Computed values

InGaAsP (Pmm2, No. 25) | PBE | crystal density 4.819 g/cm³ | ⟨d_NN⟩ 2.486 Å | a-axis length 4.110 Å | length of lattice vector b 4.138 Å | c 5.884 Å | average P-site bond length (4 nearest neighbors) 2.505 Å
NaNO2 (Imm2) | WC | theoretical E_g (direct) 2.606 eV [measured: optical gap = 3.14 eV (293 K)]
Nb3Mo3Co7 (R3m, No. 160), -1% uniaxial strain along [0001] | PBE | average volume per atom 13.1 Å³ per atom
A15 trichromium silicide, -3.6% biaxial strain in the (111) plane, other dimensions held | PET-OMAD-S (machine-learned potential) | strain energy E_s 58.58 meV/atom | mean biaxial stress (tension positive) -26.06 GPa